First-principles data

hybrid DFT (HSE06) gives the Au-H pair (Au_Si–H_i) in Si-I (charge 0, spin 1, about Cs symmetry, nucleus: Si with 1 H at 1.69 Å, 3 Si at 2.33 to 2.35 Å and 1 Au at 2.55 Å, 2.55 Å from the atom with the most spin) (remark: the ground state is unsure) a Voronoi spin population of the atom of 0.097 electrons, a PAW-sphere s spin population of the atom of 0.001 electrons, a p-orbital spin population in the atom's PAW sphere of 0.039 electrons and a d-projected spin magnetization within the atom's PAW sphere of 0.004 electrons.